Calculated properties

crystal; symmetry; method; states at Fermi level with spin-orbit coupling [per eV per atom]
Mg₂Cu₆Sb₅; I4/mmm; r2SCAN; 0.42